Within DFT (r2SCAN), an O atom (bonded to 1 In, 1 Ga and 1 Zn; to 1 In, 1 Ga and 2 Zn without the defect; 2.86 Å from the defect) at an O vacancy holding one H (charge +1; as H on metal; the missing O was bonded to 1 In and 2 Zn; nearest metals Zn at 1.7 Å, Zn at 1.7 Å, Zn at 2.8 Å, In at 3.0 Å and In at 3.3 Å) in non-crystalline In–Ga–Zn oxide with [In]:[Ga]:[Zn] = 1:1:4 (remark: such values missed their lab check; a learned potential made the glass; includes a lasting rearrangement of the glass) is found to have a NQCC C_Q for ¹⁷O of 3.49 MHz and an EFG asymmetry parameter η of 0.31.

Within HSE06 on r²SCAN geometries, an O atom (bonded to 3 Ga; 2.99 Å from the defect) at an O vacancy (charge 0; the missing O was bonded to 2 Ga and 1 Zn; nearest metals Ga at 1.4 Å, Ga at 1.7 Å, Zn at 2.1 Å, Ga at 3.5 Å and Ga at 3.8 Å) in a-Ga-Zn-O (cation ratio Ga:Zn = 2:1) (remark: such values missed their lab check; a learned potential made the glass) is found to have a NQCC C_Q for ¹⁷O of 4.88 MHz.

Within LAK on r²SCAN geometries, an O atom (bonded to 3 Ga at 1.78 to 2.00 Å) in glassy Ga₂O₃ (defect-free, quenched sample 8) (remark: such values missed their lab check; a learned potential made the glass; the sign means little, as η is near 1) is found to have a NQCC C_Q for ¹⁷O of 4.63 MHz.

An O atom (bonded to 3 Ga; to 1 In and 2 Ga without the defect; 3.17 Å from the defect) at an O vacancy (charge 0; the missing O was bonded to 3 Ga; nearest metals Ga at 1.4 Å, Ga at 1.6 Å, Ga at 2.3 Å, In at 3.2 Å and In at 3.7 Å) in a-In-Ga-O (cation ratio In:Ga = 1:2) was studied in HSE06 on r²SCAN geometries (remark: such values missed their lab check; a learned potential made the glass; includes a lasting rearrangement of the glass), where its NQCC C_Q for ¹⁷O equals 4.79 MHz.

An O atom (bonded to 1 Ga and 3 Zn; 2.89 Å from the defect) at an O vacancy with one H 2.3 Å away (charge -1; as H on metal; the missing O was bonded to 1 Ga and 3 Zn; the metals nearest to the vacant site are Zn at 1.3 Å, Ga at 1.5 Å, Zn at 2.0 Å, Zn at 2.4 Å and Zn at 3.5 Å) in a-Ga-Zn-O (cation ratio Ga:Zn = 1:5) was studied in DFT (r2SCAN) (remark: such values missed their lab check; a learned potential made the glass; metals trap two of the electrons, and in HSE06 such forms are almost never as stable as charge +1), where its NQCC C_Q for ¹⁷O equals -1.93 MHz and its EFG asymmetry parameter η equals 0.85.

An O atom (bonded to 2 In and 1 Ga at 1.87 to 2.08 Å) in a-In-Ga-O (cation ratio In:Ga = 2:1) (defect-free, quenched sample 4) was studied in r²SCAN with semicore states (remark: such values missed their lab check; a learned potential made the glass), where its NQCC C_Q for ¹⁷O equals 5.04 MHz.

Within LAK on r²SCAN geometries, an O atom (bonded to 3 Ga at 1.83 to 1.86 Å) in a-In-Ga-O (cation ratio In:Ga = 1:5) (defect-free, quenched sample 8) (remark: such values missed their lab check; a learned potential made the glass) is found to have a NQCC C_Q for ¹⁷O of 4.58 MHz.

An O atom (bonded to 2 Ga and 1 Zn; 3.35 Å from the defect) at an O vacancy (charge 0; the missing O was bonded to 2 In, 1 Ga and 1 Zn; nearest metals In at 1.7 Å, Zn at 1.9 Å, Ga at 2.1 Å, In at 2.7 Å and Zn at 3.7 Å) in amorphous In-Ga-Zn oxide (In:Ga:Zn = 2:1:3) was studied in LAK on r²SCAN geometries (remark: such values missed their lab check; a learned potential made the glass), where its NQCC C_Q for ¹⁷O equals 5.47 MHz.

An O atom (bonded to 4 In; 2.70 Å from the defect) at interstitial H (charge -1; as H on metal; nearest metals In at 1.8 Å, In at 1.9 Å, Zn at 2.2 Å, Zn at 3.5 Å and In at 3.5 Å) in a-In-Zn-O (cation ratio In:Zn = 5:1) was studied in DFT (r2SCAN) (remark: such values missed their lab check; a learned potential made the glass; usually not the lowest form at this charge), where its NQCC C_Q for ¹⁷O equals 3.15 MHz and its EFG asymmetry parameter η equals 0.12.

Within HSE06 on r²SCAN geometries, an O atom (bonded to 4 Zn; 3.71 Å from the defect) at interstitial H (charge -1; as a hydroxyl; nearest metals Zn at 2.3 Å, Zn at 2.5 Å, Zn at 2.7 Å, In at 2.7 Å and In at 2.7 Å) in amorphous In-Zn oxide (In:Zn = 1:3) (remark: such values missed their lab check; a learned potential made the glass; it may ionize in a larger cell; metals trap two of the electrons, and in HSE06 such forms are almost never as stable as charge +1) is found to have a NQCC C_Q for ¹⁷O of 3.55 MHz.

An O atom (bonded to 2 Ga and 1 Zn; 2.89 Å from the defect) at an O vacancy (charge +2; the missing O was bonded to 2 Ga and 1 Zn; nearest metals Ga at 2.7 Å, Ga at 3.2 Å, Ga at 3.3 Å, Zn at 3.4 Å and Ga at 3.5 Å) in amorphous Ga-Zn oxide (Ga:Zn = 1:1) was studied in DFT (r2SCAN) (remark: such values missed their lab check; a learned potential made the glass; includes a lasting rearrangement of the glass), where its NQCC C_Q for ¹⁷O equals 5.18 MHz and its EFG asymmetry parameter η equals 0.86.

Within DFT (r2SCAN), an O atom (bonded to 2 In, 1 Ga and 1 Zn; 2.83 Å from the defect) at an O vacancy holding two H (charge 0; as two H on metals; the missing O was bonded to 4 In; nearest metals In at 2.1 Å, In at 2.2 Å, In at 2.5 Å, In at 2.5 Å and Ga at 3.6 Å) in amorphous In-Ga-Zn oxide (In:Ga:Zn = 3:1:2) (remark: such values missed their lab check; a learned potential made the glass) is found to have a NQCC C_Q for ¹⁷O of -2.37 MHz and an EFG asymmetry parameter η of 0.26.

Within DFT (r2SCAN), an O atom (bonded to 3 Ga; 3.73 Å from the defect) at interstitial H (charge -1; as a hydroxyl; nearest metals Ga at 2.3 Å, Zn at 2.4 Å, Ga at 2.6 Å, Ga at 2.7 Å and Zn at 2.8 Å) in a-Ga-Zn-O (cation ratio Ga:Zn = 1:2) (remark: such values missed their lab check; a learned potential made the glass; it may ionize in a larger cell; metals trap two of the electrons, and in HSE06 such forms are almost never as stable as charge +1) is found to have a NQCC C_Q for ¹⁷O of 5.95 MHz and an EFG asymmetry parameter η of 0.12.

Within LAK on r²SCAN geometries, an O atom (bonded to 3 Ga at 1.83 to 1.96 Å) in non-crystalline In–Ga–Zn oxide with [In]:[Ga]:[Zn] = 2:3:1 (defect-free, quenched sample 3) (remark: such values missed their lab check; a learned potential made the glass) is found to have a NQCC C_Q for ¹⁷O of 3.89 MHz.

Within DFT (r2SCAN), an O atom (bonded to 2 Ga and 2 Zn; 3.40 Å from the defect) at an O vacancy holding two H (charge +2; as one H on metal and a hydroxyl; the missing O was bonded to 2 Ga and 2 Zn; nearest metals Zn at 1.5 Å, Ga at 1.9 Å, Zn at 2.2 Å, Ga at 2.3 Å and Ga at 3.3 Å) in non-crystalline In–Ga–Zn oxide with [In]:[Ga]:[Zn] = 1:3:2 (remark: such values missed their lab check; a learned potential made the glass) is found to have a NQCC C_Q for ¹⁷O of 2.25 MHz and an EFG asymmetry parameter η of 0.72.

Within LAK on r²SCAN geometries, an O atom (bonded to 2 In and 2 Zn; 3.95 Å from the defect) at an O vacancy holding one H (charge -1; as H on metal; the missing O was bonded to 3 In; nearest metals In at 1.4 Å, In at 2.2 Å, In at 2.6 Å, In at 3.6 Å and Ga at 3.8 Å) in non-crystalline In–Ga–Zn oxide with [In]:[Ga]:[Zn] = 4:1:1 (remark: such values missed their lab check; a learned potential made the glass; metals trap two of the electrons, and in HSE06 such forms are almost never as stable as charge +1; includes a lasting rearrangement of the glass) is found to have a NQCC C_Q for ¹⁷O of 3.60 MHz.

Within r²SCAN with semicore states, an O atom (bonded to 4 In at 2.16 to 2.34 Å) in glassy In₂O₃ (defect-free, quenched sample 7) (remark: such values missed their lab check; a learned potential made the glass) is found to have a NQCC C_Q for ¹⁷O of 3.72 MHz.

An O atom (bonded to 3 In and 1 Zn at 2.10 to 2.34 Å) in a-In-Zn-O (cation ratio In:Zn = 1:1) (defect-free, quenched sample 7) was studied in LAK on r²SCAN geometries (remark: such values missed their lab check; a learned potential made the glass), where its NQCC C_Q for ¹⁷O equals -3.05 MHz.

Within LAK on r²SCAN geometries, an O atom (bonded to 1 Ga and 2 Zn; 2.76 Å from the defect) at interstitial H (charge -1; as H on metal; nearest metals Zn at 1.7 Å, Ga at 1.9 Å, Ga at 2.8 Å, In at 2.8 Å and Zn at 2.9 Å) in non-crystalline In–Ga–Zn oxide with [In]:[Ga]:[Zn] = 1:3:6 (remark: such values missed their lab check; a learned potential made the glass; usually not the lowest form at this charge) is found to have a NQCC C_Q for ¹⁷O of -3.57 MHz.

An O atom (bonded to 3 In and 1 Ga; 3.21 Å from the defect) at an O vacancy (charge 0; the missing O was bonded to 3 In and 1 Zn; nearest metals In at 1.8 Å, Zn at 2.1 Å, In at 2.3 Å, In at 2.3 Å and Ga at 3.3 Å) in amorphous In-Ga-Zn oxide (In:Ga:Zn = 2:1:1) was studied in DFT (r2SCAN) (remark: such values missed their lab check; a learned potential made the glass; the sign means little, as η is near 1), where its NQCC C_Q for ¹⁷O equals 1.45 MHz and its EFG asymmetry parameter η equals 1.

An O atom (bonded to 3 Ga; 2.89 Å from the defect) at an O vacancy holding one H (charge -1; as H on metal; the missing O was bonded to 2 In and 1 Ga; nearest metals In at 1.9 Å, In at 2.1 Å, Ga at 2.4 Å, Ga at 3.3 Å and Ga at 3.4 Å) in non-crystalline In–Ga–Zn oxide with [In]:[Ga]:[Zn] = 3:2:1 was studied in DFT (r2SCAN) (remark: such values missed their lab check; a learned potential made the glass; it may ionize in a larger cell; metals trap two of the electrons, and in HSE06 such forms are almost never as stable as charge +1), where its NQCC C_Q for ¹⁷O equals 5.13 MHz and its EFG asymmetry parameter η equals 0.31.

Within LAK on r²SCAN geometries, an O atom (bonded to 4 In at 2.15 to 2.37 Å) in amorphous In-Zn oxide (In:Zn = 2:1) (defect-free, quenched sample 4) (remark: such values missed their lab check; a learned potential made the glass) is found to have a NQCC C_Q for ¹⁷O of 3.43 MHz.

Within HSE06 on r²SCAN geometries, an O atom (neighbours Zn at 1.95 Å (which has 4 O), In at 2.08 Å (4 O), In at 2.19 Å (5 O), Zn at 2.29 Å (5 O); 2.65 Å from the defect) at an O vacancy holding one H (charge -1; as H on metal; the missing O was bonded to 3 In and 2 Zn; nearest metals In at 1.8 Å, Zn at 2.1 Å, In at 2.3 Å, In at 2.8 Å and Zn at 2.9 Å) in a-In-Zn-O (cation ratio In:Zn = 1:2) (remark: such values missed their lab check; a learned potential made the glass; it may ionize in a larger cell; metals trap two of the electrons, and in HSE06 such forms are almost never as stable as charge +1) is found to have a NQCC C_Q for ¹⁷O of 4.73 MHz and an EFG asymmetry parameter η of 0.14.

Within r²SCAN with semicore states, an O atom (bonded to 1 In and 2 Zn at 1.94 to 2.14 Å) in a-In-Zn-O (cation ratio In:Zn = 1:5) (defect-free, quenched sample 5) (remark: such values missed their lab check; a learned potential made the glass) is found to have a NQCC C_Q for ¹⁷O of 3.89 MHz.

Within DFT (r2SCAN), an O atom (neighbours Ga at 1.83 Å (which has 4 O), Zn at 1.96 Å (3 O), In at 2.09 Å (5 O); 2.73 Å from the defect) at interstitial H (charge -1; as H on metal; nearest metals Zn at 1.6 Å, In at 1.9 Å, In at 3.0 Å, In at 3.4 Å and In at 3.5 Å) in non-crystalline In–Ga–Zn oxide with [In]:[Ga]:[Zn] = 3:1:1 (remark: such values missed their lab check; a learned potential made the glass; usually not the lowest form at this charge; the sign means little, as η is near 1) is found to have a NQCC C_Q for ¹⁷O of 4.35 MHz and an EFG asymmetry parameter η of 0.88.

Within DFT (r2SCAN), an O atom (bonded to 3 In; 3.39 Å from the defect) at interstitial H (charge -1; as a hydroxyl; nearest metals In at 2.6 Å, In at 2.6 Å, In at 2.9 Å, In at 3.2 Å and In at 3.5 Å) in a-In-Ga-O (cation ratio In:Ga = 3:1) (remark: such values missed their lab check; a learned potential made the glass; metals trap two of the electrons, and in HSE06 such forms are almost never as stable as charge +1) is found to have a NQCC C_Q for ¹⁷O of 6.79 MHz and an EFG asymmetry parameter η of 0.46.

Within DFT (r2SCAN), an O atom (bonded to 2 In, 1 Ga and 1 Zn; to 2 In and 1 Ga without the defect; 2.63 Å from the defect) at an O vacancy holding two H (charge 0; as two H on metals; the missing O was bonded to 2 In and 2 Zn; nearest metals In at 2.0 Å, Zn at 2.0 Å, Zn at 2.2 Å, In at 2.7 Å and Ga at 3.3 Å) in InGaZnO₄ quenched into the amorphous state at 3 K ps⁻¹ (remark: such values missed their lab check; a learned potential made the glass) is found to have a NQCC C_Q for ¹⁷O of 3.58 MHz and an EFG asymmetry parameter η of 0.46.

Within HSE06 on r²SCAN geometries, an O atom (bonded to 3 In; 3.73 Å from the defect) at interstitial H (charge -1; as a hydroxyl; nearest metals In at 2.3 Å, Zn at 2.4 Å, In at 2.5 Å, In at 2.7 Å and In at 2.9 Å) in non-crystalline In–Ga–Zn oxide with [In]:[Ga]:[Zn] = 10:1:1 (remark: such values missed their lab check; a learned potential made the glass; it may ionize in a larger cell; metals trap two of the electrons, and in HSE06 such forms are almost never as stable as charge +1; includes a lasting rearrangement of the glass) is found to have a NQCC C_Q for ¹⁷O of 5.55 MHz.

An O atom (bonded to 3 In and 1 Zn; 3.08 Å from the defect) at an O vacancy holding one H (charge +1; as H on metal; the missing O was bonded to 2 In and 1 Ga; nearest metals In at 2.0 Å, Ga at 2.0 Å, In at 2.1 Å, Ga at 3.2 Å and Zn at 3.6 Å) in non-crystalline In–Ga–Zn oxide with [In]:[Ga]:[Zn] = 2:1:2 was studied in HSE06 on r²SCAN geometries (remark: such values missed their lab check; a learned potential made the glass; includes a lasting rearrangement of the glass), where its NQCC C_Q for ¹⁷O equals -1.42 MHz.

Within LAK on r²SCAN geometries, an O atom (bonded to 2 Ga and 1 Zn; 3.23 Å from the defect) at an O vacancy (charge +2; the missing O was bonded to 2 Ga and 1 Zn; nearest metals Ga at 2.5 Å, Zn at 2.7 Å, Ga at 2.7 Å, Ga at 2.9 Å and Ga at 3.1 Å) in non-crystalline In–Ga–Zn oxide with [In]:[Ga]:[Zn] = 1:2:1 (remark: such values missed their lab check; a learned potential made the glass) is found to have a NQCC C_Q for ¹⁷O of 5.14 MHz.

An O atom (bonded to 2 In and 1 Ga at 1.82 to 2.23 Å) in a-In-Ga-O (cation ratio In:Ga = 1:1) (defect-free, quenched sample 7) was studied in r²SCAN with semicore states (remark: such values missed their lab check; a learned potential made the glass; the sign means little, as η is near 1), where its NQCC C_Q for ¹⁷O equals -5.22 MHz.

Within HSE06 on r²SCAN geometries, an O atom (neighbours Ga at 1.91 Å (which has 5 O), Ga at 2.02 Å (4 O), In at 2.32 Å (6 O), In at 2.35 Å (6 O); 1.75 Å from the defect) at an O vacancy (charge +2; the missing O was bonded to 3 Ga; nearest metals Ga at 1.6 Å, Ga at 2.3 Å, Ga at 3.0 Å, Ga at 3.2 Å and Ga at 3.3 Å) in non-crystalline In–Ga–Zn oxide with [In]:[Ga]:[Zn] = 1:4:1 (remark: such values missed their lab check; a learned potential made the glass; includes a lasting rearrangement of the glass) is found to have a NQCC C_Q for ¹⁷O of -2.66 MHz and an EFG asymmetry parameter η of 0.73.